Calculated properties

Crystal & Space group & System & Functional & Remark & Result \\
\hline
BaSnF6 & Fm-3m & (001) surface, 13.6 Å film & HSE06 & - & surface energy γ 0.24 J/m2 \\
tetragonal Fr$_2$MgH$_4$ & I4/mmm, tetragonal & neutral H vacancy (6-fold site), 35-atom simulation cell & BLYP & - & cell spin magnetic moment 1 μB; maximum site-projected spin moment 0.024 μB \\
hexagonal Hf$_2$Pt$_3$Ni$_3$ & P6$_3$/mmc, hexagonal & - & HSE06 & - & density of electronic states g(E) within roughly 0.4 eV on either side of the Fermi level 0.111 states/eV per atom \\
triclinic CrAu$_8$Ag$_2$ & P-1, triclinic & - & SevenNet-0 (machine-learned potential) & not the ground state & volume 17.9 Å³/atom \\
tetragonal La$_8$IrPt$_5$ & I-4, tetragonal & neutral Pt-on-La antisite defect (next to 3 Pt), 28-atom simulation cell & r2SCAN & - & mean outward NN displacement Δr around the defect -0.729 angstrom; largest displacement magnitude among host-lattice atoms 0.818 angstrom \\
ScMnPb & P-62m & - & PBEsol & - & theoretical density 8.653 g cm⁻³; avg. NN distance r$_{NN}$ 2.762 angstrom; unit-cell edge length a 6.845 angstrom; c lattice constant 4.358 angstrom; average distance between Mn and its 12 nearest neighbours 2.994 angstrom \\
tetragonal Ta$_4$WMo$_5$ & P4/mmm, tetragonal & neutral Ta vacancy (site 2 of 2), pure-element reservoirs, 40-atom supercell & PET-OMAD-S (machine-learned potential) & - & formation energy 4.80 eV \\
LuCo2Ge2 & I4/mmm & - & r2SCAN & - & density of electronic states g(E) within roughly 0.4 eV on either side of the Fermi level 0.550 states/eV per atom \\
orthorhombic CdNiF$_4$ & Cmmm, orthorhombic & - & HSE06 & - & volume 13.3 Å³/atom \\
cubic KYRuH$_6$ & F-43m, cubic & neutral Y-on-Ru antisite defect, 72-atom simulation cell & r²SCAN+D3(BJ)-ATM & - & computed highest occupied to lowest unoccupied eigenvalue gap 1.069 eV \\
tetragonal FrLiHgSe$_2$ & I-4m2, tetragonal & Bi on the Se site, on 1 of 10 sublattice sites & LDA & doubtful: it includes the strain energy of another functional's geometry & substitution energy E$_{sub}$ 2.16 eV \\
Pt3Al & I4/mcm & Ta substituting for Al, 1 in 8 & r²SCAN+SOC & doubtful: it includes the strain energy of another functional's geometry & substitution energy E$_{sub}$ -0.54 eV \\
ThCr2Si2-type LaCo$_2$Si$_2$ & - & neutral Si-on-Co antisite defect, pure-element reservoirs, 25-atom supercell & PBEsol & - & formation energy 0.77 eV \\
tetragonal CoPt$_4$Ni$_2$Cu & P4mm, tetragonal & Mn on the Ni site (site 2 of 2), 12.5% Mn substitution & PBEsol+DMFT & - & largest paramagnetic-state d-shell local moment at long times 3.434 μB; largest instantaneous d-electron local moment 3.606 μB \\
monoclinic Ti$_2$NbRu$_6$Al$_3$ & C2/m, monoclinic & neutral Al-on-Ti antisite defect, 24-atom simulation cell & PBEsol & - & density of electronic states g(E) within roughly 0.4 eV on either side of the Fermi level 0.661 states/eV per atom \\
monoclinic RuSbAs (010) & P2$_1$/c, monoclinic & film 12.8 angstroms in thickness & LDA & doubtful: it includes the strain energy of another functional's geometry & surface energy γ 1.51 J/m2 \\